Calculated properties

Y4CdAuZn2 in Pmm2, +2.25% biaxial strain in the (100) plane by vdW-DF3-opt1 -> calculated band gap 0.00 eV
TaCr2B4 in Immm by SCAN -> density of states within about 0.2 eV of the Fermi level 0.641 states/eV per atom
FePtNiSi3 in Pmm2 by PBEsol -> volume 13.5 Å³ per atom
Zr2CoAs2 in P63/mmc by LDA -> volume 16.6 Å³ per atom
LiTlO in P63mc by rVV10 -> formation energy -1.22 eV per atom
PtSe2O8 in C2/m by rev-vdW-DF2 -> volume 15.3 Å³ per atom
YMnNiP2 in I-4m2 by PBEsol+DMFT -> largest lasting moment of a d shell in the paramagnet 0.910 μB, largest instantaneous moment of a d shell 2.048 μB, mass enhancement of the quasiparticles 1.827
Lu5CSe4 in I4/m by r2SCAN+SOC -> volume 20.8 Å³ per atom
Na2TeF6 in P-31c by r2SCAN -> onset of strong absorption (10 per μm) 4.295 eV, reflectance at 589 nm 5.965 %, refractive index at 589 nm 1.646, extinction coefficient at 589 nm 0.000, refractive index at 193 nm 1.136, extinction coefficient at 193 nm 0.002
Ba2Zn7Ge in P-4m2 by vdW-DF-C09 -> calculated band gap 0.00 eV
VGe in P2_13 by r2SCAN+SOC -> formation energy -0.26 eV per atom
C4H4N8O2 in P2_1/c, +2.4% [001] uniaxial strain by r2SCAN+D3(BJ) -> energy relative to the unstrained cell 0.055 meV/atom, uniaxial stress, positive in tension 0.093 GPa
W3ZrS7Te in P3m1, at 4 GPa by GFN1-xTB (tight binding) -> volume 17.3 Å³ per atom
RbBe4As2P in C2/m by HSE06 -> volume 17.2 Å³ per atom
CoPd in P3m1 by PBEsol+DMFT -> largest lasting moment of a d shell in the paramagnet 1.286 μB, largest instantaneous moment of a d shell 1.806 μB, mass enhancement of the quasiparticles 2.778
Na3VTe4 in P-43m by PBEsol (remark: doubtful) -> static dielectric constant 4.1